Computed values

Crystal & Symmetry & measured & Method & Remark & ρ_calc [g/cc] \\
\hline
C12H12ErNaO12 & C2221, No. 20 & - & r2SCAN+rVV10 & - & 2.38 \\
Ca8RhPt2 & Cm, No. 8 & - & r²SCAN & - & 4.14 \\
Ag4GaAl3 & C2/m, No. 12 & - & r²SCAN & - & 7.29 \\
Ce(IO3)3 & P21/c, No. 14 & Ce(IO3)3 (phase not stated): density 5.35 g/cm³ (calculated X-ray density) & r²SCAN & - & 5.38 \\
Lu5Si3C & P63/mcm, No. 193 & - & r²SCAN & - & 8.94 \\
SrNi2Sn2 & P4/nmm, No. 129 & - & r²SCAN & - & 7.09 \\
ScMg4 & R-3m & - & r²SCAN & elastically unstable & 2.03 \\
LiNdSn2 & Cmcm, No. 63 & - & r²SCAN & - & 6.64 \\
ψ-Au3In2 & - & - & r²SCAN & elastically unstable & 12.8 \\
YNi2Sn3 & I4/mmm, No. 139 & - & r²SCAN & - & 7.58 \\
C12H21NO3S & P21 & - & r2SCAN+rVV10 & - & 1.32 \\
BaCr4Sb2O12 & I4/m, No. 87 & - & r2SCAN+U & elastically unstable & 5.61 \\
Bi3SnO7 & C2221, No. 20 & - & r²SCAN & - & 8.85 \\
ZrTa2Co9 & R-3m, No. 166 & - & r²SCAN & - & 10.7 \\
Fe3V5O16 & P2, No. 3 & - & r2SCAN+U & - & 4.74 \\
CuScSnTe3 & Cmcm & - & r2SCAN+rVV10 & - & 6.44 \\
LaSe2 & Pma2, No. 28 & - & r2SCAN+rVV10 & - & 6.35 \\
BaAg2GaTe4 & I-42m, No. 121 & - & r2SCAN+rVV10 & - & 6.24 \\
Sn5SeS4 & I4/mmm, No. 139 & - & r2SCAN+rVV10 & - & 5.38 \\
TiRhAl & P63/mmc, No. 194 & - & r²SCAN & - & 6.70 \\
Pr2Ru3Ge5 & Ibam, No. 72 & - & r²SCAN & - & 8.58 \\
KNpN2 & C2/m, No. 12 & - & r²SCAN & - & 7.21 \\
FeHfCl6 & C2/c, No. 15 & - & r2SCAN+U+rVV10 & - & 3.74 \\
HfZrRhIr & F-43m, No. 216 & - & r²SCAN & elastically unstable & 13.4 \\
C7H9CuMo3N5O10 & P21/m & - & r2SCAN+rVV10 & - & 3.00 \\
Zr3NbCu2 & P4/mmm, No. 123 & - & r²SCAN & elastically unstable & 7.42 \\
BaSrNbWO6 & F-43m, No. 216 & - & r2SCAN+U & - & 7.32 \\
Zn2AuInS4 & I-42m, No. 121 & - & r²SCAN & - & 5.45 \\
YTaO4 & P21/c, No. 14 & YTaO4 (phase not stated): density 7.5 g/cm³ (Nb-activated phosphor) & r²SCAN & - & 7.44 \\
La3Fe4Si4 & I-43m, No. 217 & - & r²SCAN & - & 6.01 \\
Ca8Pt2Ga & C2/m, No. 12 & - & r²SCAN & elastically unstable & 3.91 \\
Ga2Sn3 & I4/mmm, No. 139 & - & r²SCAN & elastically unstable & 6.95 \\